| formula | symmetry | theory | calculated band gap [eV] |
|---|---|---|---|
| Th4GeSe2S | P2/m | HSE | 0.0 |